With DFT-PBEsol, we obtain for a film, in (110) orientation, of CaLa₄Au₅ intermetallic (about 10 Å thick ({110} on the underlying cubic axes), with Y for the outermost Ca) a ⟨d_NN⟩ of 3.013 Å, an out-of-plane distance between the outermost atoms of 8.112 Å and a first-neighbor distance from a substitutional site to the film's host atoms of 2.889 Å.
With DFT (LDA), we obtain for BiSbSeTe2 [Cm] (remark: doubtful: it includes the strain energy of another functional's geometry) a formation energy of -0.19 eV atom⁻¹.
With hybrid DFT (HSE06), we obtain for Zr_Y in YScCS [R3m, #160] (1 in 13) (remark: doubtful: it includes the strain energy of another functional's geometry) a substitution energy E_sub of -0.46 eV.
Calculations on the (100) surface of MgPb₄Se₅ (magnesium lead selenide) [C2/m, #12] (6.1 Å film) with vdW-DF-C09 yield an ionization energy of 4.60 eV.
Calculations on CaFeCoC₂ (calcium iron cobalt carbide) [I4̄m2, #119] with HISS yield an electronic density of states near the Fermi level (within about 0.4 eV) of 0.186 states/eV per atom, an arithmetic mean of the Voigt and Reuss shear moduli of 90.14 GPa, a Young's modulus E in the Hill approximation of 225.6 GPa, an elastic modulus C11 of 450.7 GPa, an elastic modulus C12 of 79.67 GPa and an elastic modulus C13 of 47.14 GPa.
Calculations on BaSr2Ag6 [P6/mmm] with DFT-PBEsol yield a frequency of the lowest Γ-point optical mode (negative values denote imaginary frequencies) of 48.48 cm⁻¹.
Calculations on ordered Mg₀.₅Hg₀.₅I [R3̄m, #166] with DFT (LDA) yield a calculated E_g (direct) of 3.081 eV.
With DFT-PBEsol, we obtain for a film, in (100) orientation, of V₃Mo intermetallic (about 9 Å thick ({100} on the underlying cubic axes)) an electronic density of states near the Fermi level (within about 0.2 eV) of 1.466 states/eV per atom.